Relaxed structures from a DFT study of these cases:
- cleavage on the (110) plane of Ir (Fm-3m)
- the (110) surface of Ir (Fm-3m)

They can include metastable forms, forms that only their symmetry keeps from distorting, and reference structures, such as a clean host or a free molecule. Many lattices were held, and may come from another functional. Learned potentials proposed many of the starting structures, and made any amorphous part.

A slab (12 Ir atoms), relaxed in r2SCAN with the first 4 atoms held:
12
Lattice="2.7177 0 0 0 3.8435 0 0 0 27.4" pbc="T T F"
Ir 1.359 1.922 11.685
Ir 0 0 13.044
Ir 1.359 1.922 14.403
Ir 0 0 15.762
Ir 1.359 1.922 6.395
Ir 0 0 7.564
Ir 1.359 1.922 8.998
Ir 0 0 10.342
Ir 1.359 1.922 17.105
Ir 0 0 18.45
Ir 1.359 1.922 19.883
Ir 0 0 21.052

A slab (24 Ir atoms), relaxed in r2SCAN with the first 8 atoms held:
24
Lattice="2.7177 0 0 0 7.6869 0 0 0 27.4" pbc="T T F"
Ir 1.359 1.922 11.685
Ir 1.359 5.765 11.685
Ir 0 0 13.044
Ir 0 3.843 13.044
Ir 1.359 1.922 14.403
Ir 1.359 5.765 14.403
Ir 0 0 15.762
Ir 0 3.843 15.762
Ir 1.359 1.922 6.395
Ir 1.359 5.765 6.395
Ir 0 0 7.563
Ir 0 3.843 7.563
Ir 1.359 1.922 8.998
Ir 1.359 5.765 8.998
Ir 0 0 10.343
Ir 0 3.843 10.343
Ir 1.359 1.922 17.105
Ir 1.359 5.765 17.105
Ir 0 0 18.45
Ir 0 3.843 18.45
Ir 1.359 1.922 19.884
Ir 1.359 5.765 19.884
Ir 0 0 21.053
Ir 0 3.843 21.053

A slab (24 Ir atoms), relaxed in r2SCAN with the first 6 atoms held:
24
Lattice="2.7177 0 0 0 7.6869 0 0 0 28.8" pbc="T T F"
Ir 0.001 0 13.044
Ir 0.001 3.843 13.044
Ir 1.359 1.921 14.403
Ir 1.359 5.765 14.403
Ir 0.001 0 15.762
Ir 0.001 3.843 15.762
Ir 1.359 1.921 6.434
Ir 0.001 0.028 7.66
Ir 0.001 3.815 7.66
Ir 1.359 5.765 8.894
Ir 1.359 1.921 9.029
Ir 0.001 0 10.344
Ir 0.001 3.842 10.344
Ir 1.359 1.921 11.692
Ir 1.359 5.765 11.672
Ir 1.359 1.921 17.134
Ir 1.359 5.765 17.114
Ir 0.001 3.844 18.463
Ir 0.001 7.686 18.463
Ir 1.359 5.765 19.777
Ir 1.359 1.921 19.912
Ir 0.001 3.872 21.147
Ir 0.001 7.658 21.147
Ir 1.359 5.765 22.372
